Calculated properties

crystal	symmetry	case	functional	remark	surface energy per unit area [J m-2]
SrPtCuAl5	Imm2	(010) surface plane, 10.9 Å film	BEEF-vdW	doubtful: it includes the strain energy of another functional's geometry	1.24
CaIrNiP2	I-4m2	(100) surface, 5.9 Å film	TM	doubtful: it includes the strain energy of another functional's geometry	1.34
PdCuAl2	Fm-3m	(110) surface, 10.6 Å film	r²SCAN	-	1.24
gallium niobate	Pnc2	(010) surface plane, 4.7 Å film	optPBE-vdW	doubtful: it includes the strain energy of another functional's geometry	1.04
AlSiP3	Pnma	(001) surface, 9.1 Å film	WC	doubtful: it includes the strain energy of another functional's geometry	0.83
TaW2	C2/m	(001) surface plane, 18.2 Å film	PET-OMat-S (machine-learned potential)	-	3.30
Ni2CuIn2	P-3m1	(10-10) surface plane, 3.6 Å film	LDA	doubtful: it includes the strain energy of another functional's geometry	1.71
In2AlN3	P-3m1	(11-20) surface plane, 6.3 Å film	LDA	doubtful: it includes the strain energy of another functional's geometry	1.73
Li4CuNCl2	Immm	(100) surface plane, 9.0 Å film	GGA-PBEsol	-	0.95
TiPd4Al3	R-3m	(11-20) surface plane, 8.7 Å film	MACE-MPA-0 (machine-learned potential)	-	1.21
LaYPdCu	F-43m	(110) surface, 10.0 Å film	r²SCAN	-	0.84
Sc2Co2Si	Immm	(100) surface plane, 7.5 Å film	MACE-MPA-0 (machine-learned potential)	-	1.82
Co3PtNi2	I4_1/amd	(001) surface plane, 10.5 Å film	EAM (force field)	-	2.04
Heusler Co2MnGa	Fm-3m	(110) surface plane, 6.0 Å film	GGA-PBEsol	-	2.45
Mg2GaGe	P2_1/m	(010) surface plane, 4.0 Å film	GGA-PBEsol	-	0.73
AgCu5	Cmmm	(100) surface, 10.9 Å film	LDA	doubtful: it includes the strain energy of another functional's geometry	1.74
Ba2AuSi	R3m	(11-20) surface plane, 4.4 Å film	r2SCAN+SOC	doubtful: it includes the strain energy of another functional's geometry	0.54
BeCdSe2	I-42d	(110) surface, 4.0 Å film	LDA	doubtful: it includes the strain energy of another functional's geometry	0.58
RhCuSe4	P2/m	(100) surface plane, 9.6 Å film	r²SCAN	-	0.49
anticotunnite lithium sulfide	-	(010) surface plane, 7.5 Å film	r²SCAN	-	0.57
Ta2Nb4CN5	C2/m	(100) surface, 16.9 Å film	HSE06	doubtful: it includes the strain energy of another functional's geometry	2.67
CsAlSe2	C2/c	(001) surface plane, 11.1 Å film	HSE06	-	0.41
RbCl2F	P4/mmm	(110) surface plane, 11.2 Å film	HSE06	-	0.09
ScZr4Cu	P4/mmm	(110) surface, 8.9 Å film	GGA-PBEsol	-	1.63